Computed values

With RPBE, we obtain for intragranular diffusion of C in bulk Mo (remark: the same calculation in r2SCAN missed its lab check) an activation energy for interstitial C migration of 1.24 eV.
Calculations on diffusion of C along the Cu(111)–W(110) coincidence boundary (10:8 surface cells in registry, relative rotation 5.3°, tungsten strained by -0.3% and -2.3%) with DFT (PBEsol) (remark: the same calculation in r2SCAN missed its lab check; an idealized interface) yield an Em of interstitial C along [-101] of 1.35 eV and an Em of interstitial C along [1-21] of 1.29 eV.
With RPBE, we obtain for C diffusion along the coincidence interface of Rh(111) with bcc Ta(110) (6:5 surface cells in registry, relative rotation 19.5°, tantalum strained by -0.4% and -2.4%) (remark: the same calculation in r2SCAN missed its lab check; an idealized interface; the defect probably lies lower away from the interface) an Em of interstitial C along [-101] of 0.85 eV and an Em of interstitial C along [1-21] of 0.85 eV.
With RPBE, we obtain for C diffusion along the Σ5 (310)[001] symmetric tilt grain boundary in fcc Ir (remark: the same calculation in r2SCAN missed its lab check) an Em of interstitial C along [001] of 0.70 eV and an Em of interstitial C along [1-30] of 0.96 eV.
Calculations on C diffusion along the coincidence interface of Ir(111) with Si-terminated 3C-SiC(111) (matched at 4:3 surface cells, rotated by 30°, SiC strained by 1.9% and 1.9%) with RPBE (remark: the same calculation in r2SCAN missed its lab check; an idealized interface) yield an Em of interstitial C along [-101] of 1.22 eV and an Em of interstitial C along [1-21] of 1.22 eV.
Calculations on C diffusion along the coincidence interface of Rh(111) with two sheets of graphene (13:16 coincidence cell, 13.9° rotation, graphene strained -1.6% and -1.6%) with rev-vdW-DF2 (remark: the same calculation in r2SCAN missed its lab check; an idealized interface) yield an Em of interstitial C along [-101] of 0.82 eV and an Em of interstitial C along [1-21] of 0.82 eV.
With RPBE, we obtain for C diffusion along the coincidence interface of Rh(111) with Ta-terminated WC-type TaN(0001) (matched at 16:13 surface cells, rotated by 13.9°, TaN strained by 1.5% and 1.5%) (remark: the same calculation in r2SCAN missed its lab check; an idealized interface) an Em of interstitial C along [-101] of 1.93 eV and an Em of interstitial C along [1-21] of 1.93 eV.